Simulation summary

Calculations on B20 chromium monogermanide (P2_13, #198) (magnetic configuration: parallel) with optB88-vdW+SOC yield a density of states within about 0.2 eV of the Fermi level of 0.992 states/eV per atom, a largest spin moment on one atom of 0.754 μB and a largest orbital moment on one atom, in size of 0.009 μB.
Calculations on the Y-Pd-Al compound YPdAl5 (P4/mmm, #123) with v2-sregTM yield a calculated band gap of 0.00 eV.
Calculations on Zn3SeTe2 (C222, #21) with DFT (LDA) (remark: doubtful) yield a hole mass (harmonic mean over directions) of 0.256 m_e.
With DFT-HSE06, we obtain for the magnesium zinc aluminum selenide MgZnAl4Se8 (R3m, #160) a calculated smallest direct gap of 1.714 eV.